Formula, Space group, Case, Method, Remark, Ideal shear strength (first maximum of the true stress) [GPa], Engineering shear strain at peak shear stress [%]
cubic Al, "Fm-3m, no. 225", "sheared along [11-2] on the (111) plane with hydrostatic pressure held at 4 GPa, remaining stresses relaxed, stress and strain referenced to the hydrostatically compressed crystal", DFT (PBEsol), not checked against measurements; in r2SCAN an instability sets in before the peak, 4.02, 19.2